Simulation summary

1. KCrGeSe3 (No. 11): r2SCAN+rVV10 shifted to the HSE06 gap 589 nm refractive index for polarization 17° off the c-axis 2.90, refractive index n at 37° from [100] (λ = 589 nm) 3.30, index of refraction for b-polarized light (589 nm) 4.43
2. MgFe6As4 (No. 187): r2SCAN saturation magnetization 0.007 T, spin polarisation P(E_F) 31 %
3. C6H14CuN2O6 (No. 4): r2SCAN+rVV10 shifted to the HSE06 gap direct absorption edge (α = 1 μm⁻¹) 3.95 eV, calculated absorption onset energy minus bandgap 0.04 eV, direct absorption edge (α = 10 μm⁻¹) 5.07 eV, α at 589 nm (direct transitions only) 0.00 per μm, ideal PCE at 0.5 μm absorber thickness (direct transitions only) 0.0 %
4. Ti2Co4GaGe (No. 166): r2SCAN minimum cobalt–germanium bond distance d_min 2.49 Å, minimum titanium–cobalt bond distance d_min 2.50 Å, minimum cobalt–gallium bond distance d_min 2.52 Å